compound  space group  system  functional  remark  result
HfV2Sb3  Cmcm  -  GGA-PBE  -  magnetic moment 0.14 μ_B/atom
double perovskite LiO$_{6}$ReSr$_{2}$  Fm-3m  [111] axis strained uniaxially by +3%  GGA-PBEsol  -  conduction-band effective mass 0.89 m₀
tetragonal HfO$_{6}$SnSr$_{2}$  P4/mmm  -  SevenNet-0 (machine-learned potential)  -  cell volume per atom 14.1 A^3/atom
orthorhombic ordered PbZr$_{0.5}$Ti$_{0.5}$O$_{3}$  Pmm2  +0.8% equibiaxial strain in (001)  GGA-PBEsol  doubtful  orientationally averaged effective hole mass (harmonic average) 0.530 m₀
MoSeTe  -  nanosheet, +2.4% in-plane biaxial strain  r²SCAN  doubtful  orientationally averaged effective hole mass (harmonic average) 0.564 m₀
trigonal AsGa$_{3}$NP  P3m1  -  PET-OMat-S (machine-learned potential)  without LO-TO splitting  highest phonon wavenumber at q = 0 (without LO–TO splitting) 547 1/cm
ordered In$_{0.5}$Ga$_{0.5}$Se  -  nanosheet  WC  without LO-TO splitting  highest phonon wavenumber at q = 0 (without LO–TO splitting) 272 1/cm
AgAu2Bi  F-43m  -  SevenNet-0 (machine-learned potential)  -  cell volume per atom 21.1 A^3/atom
tetragonal CrCu$_{2}$F$_{6}$  P4$_{2}$/mnm  -  PBE+U  -  magnetic moment 0.44 μ_B/atom
LaYAl2O6  R32  +1.5% biaxial strain in the (10-10) plane  r²SCAN  doubtful: the cells may differ in a second way, such as a distortion that only some of them made, so their differences needn't come from the stated change  energy relative to the unstrained structure 4.806 meV atom⁻¹; ⟨σ$_{∥}$⟩ (tension positive) 5.652 GPa
monoclinic Al$_{3}$N$_{6}$Sc$_{2}$Y  C2/m  -  r²SCAN  doubtful: it includes the strain energy of another functional's geometry  formation energy from the elements -1.62 eV/atom
rhombohedral ordered CdHf$_{0.5}$Ti$_{0.5}$O$_{3}$  R3  at the lattice parameters of Cd$_{2}$HfZrO$_{6}$  GGA-PBE  -  calculated E$_{g}$^dir 2.249 eV